Calculated properties

PW6B95-D3(BJ)//ωB97X-D3(BJ) predicts that the gas-phase reaction CH3CH2SH + Si(O)(OSiH3)3 → CH3CHSH + Si(OH)(OSiH3)3 (second reactant: a molecular model of a non-bridging oxygen, which is an Si-O radical; surface modeled: silica) (remark: not checked against measurements) has an enthalpy change from reactants to products at 298 K of -117.8 kJ/mol.
ωB97M-V/C-PCM//B3LYP-D4 predicts that HF attack on a Ge(OH)3-OSi(OH)3 cluster representing oxidized SiGe with Ge–O bond rupture in aqueous medium (3 additional explicit water molecules, 1 M etchant, associative mechanism) (remark: this method missed its lab check) has a free energy of activation ΔG_act (25 °C, max. rise from reactants or any prior minimum) of 30.7 kJ/mol and a log10 of the pseudo-first-order Eyring rate constant per bond in s⁻¹ at 25 °C and 1 mol/L etchant of 7.4.
r²SCAN+rVV10 on rev-vdW-DF2 geometries predicts that one Sb atom on a free-standing 1H-TaS2 sheet with an isolated Ta vacancy (remark: not checked against measurements; leaving the opening costs more; noisy, as this method makes the sheet falsely magnetic) has a barrier to cross the sheet from its most stable binding site of 1.27 eV.
LAK on r²SCAN geometries predicts that Nb-doped InGaZnO4 (R3m, 11.1% of Ga sites substituted, 1.4×10²¹ cm⁻³) (layered Ga/Zn ordering, periodically repeated neutral impurities of Cs symmetry, r2SCAN lattice of the pure host crystal, spin-orbit coupling not included) (remark: not checked against measurements; another form is close in energy, and other methods may prefer it) has a cell volume times rms matrix element of the dopant potential between conduction states separated by 0.73 Å⁻¹ and lying 1.51 eV from the band edge of 51 eV Å³.
ωB97M-V/SMD//B3LYP-D4 gives the aqueous cleavage of the Ga-O bond of [Ga(OH)3-OSi(OH)3]⁻ (a cluster model of a silicate of Ga) by F⁻ (3 additional explicit water molecules, 1 M etchant, pathway in which the metal first binds the incoming group) (remark: this method missed its lab check; continuum solvation is poor at so high a charge; includes the metal's uptake of water; the metal may hold too few waters; forms with a further bridge, which can be much lower, were left out) an electronic energy of the reactant complex relative to the isolated reactants of -64.4 kJ/mol, an electronic energy of the first saddle point (Ga–F bond formation) measured from the separated reactants of -49.7 kJ/mol, a reaction intermediate electronic energy (bond not yet cleaved, incoming non-water group coordinated to the metal, zero at infinitely separated reactants) of -53.9 kJ/mol, an electronic energy change from the isolated reactants to transition state 2 (Ga-O bond dissociation) of -22.8 kJ/mol and a relative electronic energy of the product complex (separated reactants set to zero) of -34.9 kJ/mol.
DLPNO-CCSD(T)/CBS//B3LYP-D4 plus ωB97M-V/SMD solvation gives the reaction of HCl with Al(OH)2(H2O)–OAl(OH)2(H2O) (model compound for Al2O3) that cleaves the Al–O linkage in aqueous solution (3 more waters included explicitly, 1 mol dm⁻³ etchant with its components already associated, metal first takes up the new ligand) (remark: this method missed its lab check; the change with temperature is unreliable; the metal has fewer neighbors than in many solids, so may react far more easily than its film; the metal may hold too few waters; ωB97M-V's barriers on metals are below measured ones; forms with a further bridge, which can be much lower, were left out) a decadic logarithm of the Eyring–Polanyi rate per bond in s⁻¹ at 80 °C with the pre-formed etchant complex at 1 mol dm⁻³ of 3.4.
r²SCAN predicts that Pca2₁ Hf0.5Zr0.5O2 with 18.8% Sn on the cation sites (fully relaxed (zero stress), one Hf13Zr13Sn6O64 SQS realization, single ferroelectric domain, Voigt axes 1 ∥ long lattice vector and 3 ∥ P counted from fluorite) (remark: not checked against measurements) has a film piezoelectric modulus d33,f under substrate clamping, along c of -7.17 pm/V.
a mean-field microkinetic model on optB88-vdW//rev-vdW-DF2 (worse than guessing on published processes) gives thermal ALD of MoSi2 on Si-terminated hexagonal MoSi2(10-11) from MoO2Cl2, then SiH4, then H2 (doses: 10 Pa for 2 s then 100 Pa for 10 s then 100 Pa for 10 s, with 5 s purges) (remark: this model missed its lab check; some by-products' volatility is assumed; saturation is unsure, as dense layers rebuild the surface; no growth of MoSi2, with solid SiO2 favoured; that may be false, as this functional puts deposition too far uphill) a net Mo atom uptake per ALD cycle at 100 °C of 0.00 atoms/nm², a net Si atom uptake per ALD cycle at 100 °C of 0.00 atoms/nm², a net Mo atom uptake per ALD cycle at 200 °C of 0.00 atoms/nm², a net Si atom uptake per ALD cycle at 200 °C of 0.00 atoms/nm², a net Mo atom uptake per ALD cycle at 300 °C of 0.00 atoms/nm² and a net Si atom uptake per ALD cycle at 300 °C of 0.00 atoms/nm².
r²SCAN+rVV10 gives wurtzite GaN with Zn on 8.33% of the cation sites and Si on 8.33% of the cation sites (stress-free, one quasi-random Ga40Zn4Si4N48 cell) an average Bader charge per Ga atom of 1.67 e, an average Bader charge per Zn atom of 1.12 e, an average Bader charge per Si atom of 3.13 e and an average Bader charge per N atom of -1.75 e.
RPBE ΔSCF on r²SCAN+rVV10 geometries gives a C atom (in C8H13Pt; bonded to 3 C, and to Mo of the surface) of the adsorbed product of the step Pt(MeCp)Me3 → Pt(MeCp)Me2* + Me* on clean Mo(110) (θ = 0.89 nm⁻²) (remark: not checked against measurements; the product may have lower forms) a core-level C 1s binding-energy shift (relative to C bonded to 3 C and Pt in gaseous Pt(MeCp)Me3, after adding the adsorbate-free surface's work function) of -1.96 eV.
DD-PBE0 on HSE06 geometries gives the vacancy–titanium complex (Va_{In}–Ti_{In}) in bixbyite In2O3 (charge -1, spin 1/2, on the In site with 6 O at a mean 2.18 Å and the In site with 6 O at a mean 2.19 Å, about C1 symmetry, nucleus: O with 3 In at 2.11 to 2.12 Å, 3.04 Å from the atom with the most spin) (remark: this charge is never the stable one) a ¹⁷O A_iso of -9.27 MHz, an anisotropic part b of the ¹⁷O hyperfine interaction (A∥ = a_iso + 2b) of -6.51 MHz, a quadrupolar coupling constant χ of oxygen-17 of 3.20 MHz and an integrated spin magnetization in the atom's Voronoi volume of 0.037 electrons.
rev-vdW-DF2 on r²SCAN+rVV10 geometries predicts that the reaction Si-OH + H2 → Si-H + H2O of one molecule with one Si-OH bond in amorphous SiO2 network averaging 1/6 OH group per Si atom (model stoichiometry Si36O75H6) (one 1.6 Å bond screened for low product energy, nearest neighbours 4 O for the attacked Si and 1 H plus 1 Si for the leaving O, whose bond angle is 118°) (remark: not checked against measurements; the glass is a bond-switching model) has an insertion energy of the intact molecule from the gas phase to a site beside the bond in the empty glass of -0.13 eV.
RPBE predicts that Mn impurity at the (11-23) symmetric tilt boundary with [1-100] tilt axis in hexagonal close-packed Ru (0.83 nm² per solute atom) (remark: only its sign in r2SCAN was checked against measurements) has a Rice-Wang ΔW_sep per solute, most favorable free-surface site on either side of the fracture (< 0 embrittling) of -0.34 eV.
transition-state theory on ωB97M-V//r²SCAN+rVV10 gives the reaction Hf(NMe2)4 → HfC8H24N4(H)* (in which the surface's O-H bond parts, with what it took from the surface in brackets; Hf(NMe2)4 = tetrakis(dimethylamido)hafnium) at a full inhibitor layer of benzenethiol (bound by PhSH + OH* → C6H5S* + H2O; 4.2 per nm²), less one molecule per cell, on amorphous HfO2 with 6.7 OH/nm² (1.19 nm² slab cell, gas phase at 10 Pa) (remark: not checked against measurements; an unconfirmed saddle; one patch of a glass that a learned potential made; the product can fall back, so it assumes a further step that takes 1 s; with estimated vibrations) a lg(r_net / s⁻¹) per site, competing pathways excluded, T = 150 °C of 0.3, a lg(r_net / s⁻¹) per site, competing pathways excluded, T = 250 °C of -3.8 and a lg(r_net / s⁻¹) per site, competing pathways excluded, T = 350 °C of -6.5.
PBE0-D3(BJ)/SMD//B3LYP-D4 gives HF attack on the germanium model cluster GeH(GeH3)F-GeH3 with Ge–Ge bond rupture in aqueous solution (3 additional explicit water molecules, 1 M etchant, associative mechanism) (remark: this method missed its lab check) a Gibbs free energy of the reactant complex relative to the separated reactants at 25 °C of 22.3 kJ/mol, a Gibbs energy change from the separated reactants to the first intermediate (adduct) at 25 °C of 45.6 kJ/mol, a Gibbs free energy of the second intermediate (bond cleaved, new group on the central atom) relative to the separated reactants at 25 °C of 145.8 kJ/mol and a G_rel of the product complex (25 °C, reference: infinitely separated reactants) of 28.8 kJ/mol.
r²SCAN+rVV10 gives a Pca2_1 Hf0.5Zr0.5O2 (011) slab in vacuum (8 cation layers) (polar axis along c, alternating Hf and Zr planes, 4 H2O adsorbed on each surface and 1 H⁺ transferred from the positive to the negative surface per 37 Å² cell) (remark: not checked against measurements; some molecules are loosely bound and turn easily; sensitive to the arrangement of H; the k-mesh can miss a band edge) an ionization potential (IP) on the positive-polarization side of 7.01 eV, an IP on the negative side of the polarization of 5.75 eV, an Eea (positively polarised face) of 2.49 eV, an E_vac − E_CBM at the negative polar face of 1.23 eV and a calculated energy gap (counting any surface states) of 4.52 eV.